According to LDA, Cu2ZnSnSe3Te (space group Cm) (-1.2% biaxial strain in the (001) plane) has a density of states N(E) averaged over approximately EF ± 0.2 eV of 0.102 states/eV per atom. According to HSEsol, AgZrZn2 (space group Amm2) has a density of states N(E) averaged over approximately EF ± 0.2 eV of 0.388 states/eV per atom and a mean Fermi speed of 6.257 10⁵ m/s. At the PBEsol+SOC level, CoMn2Zn (space group P4mm, No. 99) shows a density of states N(E) averaged over approximately EF ± 0.2 eV of 1.085 states/eV per atom, a maximum site-projected spin moment of 3.285 μ_B and a maximum magnitude of the site-projected orbital moment of 0.040 μ_B. At the HSE06 level, Al4FeNi3 (space group P4/mmm, No. 123) (+2.4% (100) biaxial strain) shows a density of states N(E) averaged over approximately EF ± 0.2 eV of 0.292 states/eV per atom, a strain-induced change in total energy of 11.47 meV per atom and an average in-plane stress (tensile positive) of 6.553 GPa. At the HSE06 level, WCu2Ni (space group I4/mmm) shows a density of states N(E) averaged over approximately EF ± 0.2 eV of 0.431 states/eV per atom and a mean Fermi speed of 3.682 10⁵ m/s. At the vdW-DF-C09 level, AlMnNiW (space group F-43m, No. 216) (sheared by +4.5% between the [001] and [110] axes) shows a density of states N(E) averaged over approximately EF ± 0.2 eV of 1.171 states/eV per atom, a mean Fermi speed of 2.470 10⁵ m/s, a strain-induced change in total energy of 10.21 meV per atom and a τ of 5.861 GPa. At the PBEsol+SOC level, NbCu5 (space group F-43m) (at 6 GPa) shows a density of states N(E) averaged over approximately EF ± 0.2 eV of 0.475 states/eV per atom. According to LAK, CoNi3Pd2 (space group P3m1, No. 156) has a density of states N(E) averaged over approximately EF ± 0.2 eV of 0.837 states/eV per atom, a spin polarization near EF of -63.20 % and a maximum site-projected spin moment of 1.993 μ_B. At the r²SCAN level, Al3GaGe2Sc3 (space group P-62m, No. 189) shows a density of states N(E) averaged over approximately EF ± 0.2 eV of 0.402 states/eV per atom. At the LDA level, B2Ti3 (space group P4/mbm, No. 127) (using the V3B2 cell parameters) shows a density of states N(E) averaged over approximately EF ± 0.2 eV of 0.907 states/eV per atom. According to HSE06, CuGaRh2 (space group Fm-3m, No. 225) has a density of states N(E) averaged over approximately EF ± 0.2 eV of 0.499 states/eV per atom and a mean Fermi speed of 6.792 10⁵ m/s. According to r²SCAN, Hg4PbS3Se2 (space group C2/m, No. 12) (using the PbCd4S3Se2 cell parameters) has a density of states N(E) averaged over approximately EF ± 0.2 eV of 0.105 states/eV per atom. At the PBEsol level, Co2Ga3Nb3 (space group P-62m, No. 189) shows a density of states N(E) averaged over approximately EF ± 0.2 eV of 0.656 states/eV per atom, a spin polarization near EF of 2.49 %, a G_Hill of 75.42 GPa, a VRH-averaged elastic modulus E of 197.9 GPa, an elastic constant C11 of 267.3 GPa and an elastic constant C12 of 109.6 GPa. According to r2SCAN+SOC, Nb2Ta2W3 (space group R-3m, No. 166) has a density of states N(E) averaged over approximately EF ± 0.2 eV of 0.864 states/eV per atom. According to LDA, GaMg (space group R-3m, No. 166) has a density of states N(E) averaged over approximately EF ± 0.2 eV of 0.341 states/eV per atom and a mean Fermi speed of 12.16 10⁵ m/s. According to OFR2, STi (space group P63/mmc, No. 194) has a density of states N(E) averaged over approximately EF ± 0.2 eV of 0.591 states/eV per atom and a mean Fermi speed of 2.665 10⁵ m/s. According to r²SCAN, AuIn2 (space group Fm-3m) (-1.6% uniaxial strain along [111]) has a density of states N(E) averaged over approximately EF ± 0.2 eV of 0.330 states/eV per atom, a mean Fermi speed of 12.08 10⁵ m/s, a strain-induced change in total energy of 0.532 meV per atom and a longitudinal stress in uniaxial tension (+) or compression (−) of -0.864 GPa. According to r2SCAN+D3(BJ), Al4MgY (space group F-43m, No. 216) has a density of states N(E) averaged over approximately EF ± 0.2 eV of 0.635 states/eV per atom. According to LDA, CCo2 (space group Pnnm, No. 58) (-1.2% uniaxial strain parallel to [100]) has a density of states N(E) averaged over approximately EF ± 0.2 eV of 0.915 states/eV per atom. According to MS-PBEl, C5Ti4Zr (space group I4/m, No. 87) has a density of states N(E) averaged over approximately EF ± 0.2 eV of 0.133 states/eV per atom. At the HISS level, inverse Heusler Mn2RuSn (-0.5% (111) biaxial strain) shows a density of states N(E) averaged over approximately EF ± 0.2 eV of 0.294 states/eV per atom, a spin polarization near EF of 41.37 % and a maximum site-projected spin moment of 4.302 μ_B. At the WC level, HfPdCu (space group I4mm) shows a density of states N(E) averaged over approximately EF ± 0.2 eV of 0.402 states/eV per atom and a mean Fermi speed of 4.923 10⁵ m/s. According to LAK, La2NCl (space group R-3m) (on the lattice of La2CCl) has a density of states N(E) averaged over approximately EF ± 0.2 eV of 0.279 states/eV per atom and a mean Fermi speed of 3.502 10⁵ m/s. At the HSEsol level, CuIn3Y (space group I4mm, No. 107) shows a density of states N(E) averaged over approximately EF ± 0.2 eV of 0.186 states/eV per atom. At the r²SCAN level, antiperovskite Mn3PtN (space group Pm-3m) (remark: not the ground state) shows a density of states N(E) averaged over approximately EF ± 0.2 eV of 0.468 states/eV per atom, a spin polarization near EF of -45.34 % and a maximum site-projected spin moment of 3.400 μ_B. According to r2SCAN-L, GeNb2Ni2Si (space group P4mm, No. 99) has a density of states N(E) averaged over approximately EF ± 0.2 eV of 0.834 states/eV per atom. At the r²SCAN level, HfN3TiV (space group P3m1, No. 156) ((0001)-plane biaxial strain: +1.6%, cell clamped out of plane) shows a density of states N(E) averaged over approximately EF ± 0.2 eV of 0.515 states/eV per atom, a strain-induced change in total energy of 9.314 meV per atom and an average in-plane stress (tensile positive) of 8.947 GPa. At the LDA level, S6TaTiZr (space group P3m1, No. 156) shows a density of states N(E) averaged over approximately EF ± 0.2 eV of 0.346 states/eV per atom. According to rVV10, VCu3 (space group Pm-3m) has a density of states N(E) averaged over approximately EF ± 0.2 eV of 0.704 states/eV per atom, a mean Fermi speed of 3.473 10⁵ m/s, a spin polarization near EF of -7.36 % and a maximum site-projected spin moment of 2.148 μ_B. At the r²SCAN level, ScRhPtIn (space group I-4m2) shows a density of states N(E) averaged over approximately EF ± 0.2 eV of 0.275 states/eV per atom, a mean Fermi speed of 7.372 10⁵ m/s, a direction-averaged ωp of 5.073 eV, an unscreened plasma energy in the basal plane of 2.740 eV, a c-axis Drude plasma frequency of 7.885 eV and a ρ0λ averaged over transport directions of 15.42 10⁻¹⁶ Ω m². At the LDA (VWN) level, CN2NbW2 (space group Amm2, No. 38) shows a density of states N(E) averaged over approximately EF ± 0.2 eV of 0.341 states/eV per atom. According to HSE06, Si2WZr2 (space group P4/mbm, No. 127) has a density of states N(E) averaged over approximately EF ± 0.2 eV of 0.252 states/eV per atom.